First-principles data

DFT (PBEsol) predicts that Na9SbP2 (space group Immm) has a density ρ of 2.414 g cm⁻³, a nearest-neighbor distance averaged over all atoms of 3.011 Å, an a-axis lattice constant of 5.034 Å, a lattice parameter b of 7.081 Å, a unit-cell parameter c of 15.07 Å and a mean interatomic distance between phosphorus and its 8 nearest neighbouring atoms of 3.015 Å.
DFT (PBEsol) gives Sn2SiGe3 (space group Cm) a density ρ of 5.145 g cm⁻³, a nearest-neighbor distance averaged over all atoms of 2.491 Å, an a-axis lattice constant of 18.25 Å, a lattice parameter b of 4.186 Å, a unit-cell parameter c of 8.396 Å and a conventional unit cell angle β of 103.4 degrees.
DFT (PBE) predicts that Hf2Nb4B3C2 (space group C2) has a density ρ of 8.898 g cm⁻³, a nearest-neighbor distance averaged over all atoms of 2.232 Å, an a-axis lattice constant of 5.669 Å, a lattice parameter b of 9.756 Å, a unit-cell parameter c of 5.643 Å and a conventional unit cell angle β of 110.1 degrees.
DFT (PBEsol) predicts that ordered HgSe0.75S0.25 (space group P-43m) has a density ρ of 7.938 g cm⁻³, a nearest-neighbor distance averaged over all atoms of 2.597 Å, an a-axis lattice constant of 6.074 Å, a mean interatomic distance between sulfur and its 4 nearest neighbouring atoms of 2.564 Å and a mean interatomic distance between selenium and its 4 nearest neighbouring atoms of 2.653 Å.
DFT (PBE) predicts that Ti3GeAs4O2 (space group P1) has a density ρ of 3.880 g cm⁻³, a nearest-neighbor distance averaged over all atoms of 2.098 Å, an a-axis lattice constant of 5.120 Å, a lattice parameter b of 6.979 Å, a unit-cell parameter c of 7.214 Å and a mean nearest-neighbour distance of Ge of 1.849 Å.
DFT (PBE) predicts that Ag3TaS2Te2 (space group Cmm2) has a density ρ of 5.517 g cm⁻³, a nearest-neighbor distance averaged over all atoms of 2.517 Å, an a-axis lattice constant of 8.536 Å, a lattice parameter b of 9.255 Å, a unit-cell parameter c of 6.278 Å and a mean interatomic distance between silver and its 6 nearest neighbouring atoms of 2.831 Å.
DFT (PBEsol) predicts that Pd4TeSe3S4 (space group P1) has a density ρ of 6.125 g cm⁻³, a nearest-neighbor distance averaged over all atoms of 2.303 Å, an a-axis lattice constant of 5.642 Å, a lattice parameter b of 5.758 Å, a unit-cell parameter c of 7.667 Å and a mean interatomic distance between selenium and its 3 nearest neighbouring atoms of 2.383 Å.
r²SCAN+D3(BJ) predicts that NbW3Se7S (space group Pm) has a density ρ of 8.207 g cm⁻³, a nearest-neighbor distance averaged over all atoms of 2.537 Å, an a-axis lattice constant of 5.948 Å, a lattice parameter b of 3.310 Å, a unit-cell parameter c of 12.67 Å and a conventional unit cell angle β of 94.27 degrees.
DFT (PBE) gives Mg3ZnS3Te (space group Amm2) a density ρ of 3.037 g cm⁻³, a nearest-neighbor distance averaged over all atoms of 2.457 Å, an a-axis lattice constant of 4.142 Å, a lattice parameter b of 8.238 Å, a unit-cell parameter c of 11.60 Å and a mean interatomic distance between zinc and its 4 nearest neighbouring atoms of 2.495 Å.
DFT (PBEsol) gives RhAg3 (space group Cmmm) a density ρ of 11.27 g cm⁻³, a nearest-neighbor distance averaged over all atoms of 2.758 Å, an a-axis lattice constant of 5.697 Å, a lattice parameter b of 7.999 Å, a unit-cell parameter c of 2.758 Å and a mean interatomic distance between silver and its 12 nearest neighbouring atoms of 2.812 Å.
DFT (PBEsol) predicts that In2HfSiO7 (space group Cm) has a density ρ of 6.120 g cm⁻³, a nearest-neighbor distance averaged over all atoms of 1.832 Å, an a-axis lattice constant of 6.598 Å, a lattice parameter b of 8.814 Å, a unit-cell parameter c of 5.211 Å and a conventional unit cell angle β of 101.0 degrees.
PBE+D3(BJ) gives Ca3PbI8 (space group P-3m1) a density ρ of 4.640 g cm⁻³, a nearest-neighbor distance averaged over all atoms of 3.134 Å, an a-axis lattice constant of 8.956 Å, a unit-cell parameter c of 6.918 Å, a mean interatomic distance between lead and its 6 nearest neighbouring atoms of 3.220 Å and a mean interatomic distance between calcium and its 6 nearest neighbouring atoms of 3.126 Å.